Within HSE, Fe_i in the interfacial region of Si4O5N2 on Si(001) (0.2 Å into the Si from interface 2, bonded to 1 N + 4 Si at charge +2, bonded to 1 N + 5 Si at charge -1) (remark: one site in one model; this method missed its lab check) is found to have an a_iso (57Fe, atom with the most spin, q = 0) of -14.7 MHz.